Computed values

According to r²SCAN with HSE06 band edges, Hf3Ru/amorphous ZrO2 (remark: a learned potential made the glass; doubtful) has a hole barrier of 4.232 eV.
At the r²SCAN with hybrid band edges level, GaN covered by amorphous Al0.7Zn0.3O1.35 (remark: a learned potential made the glass) shows a hole barrier of 1.148 eV.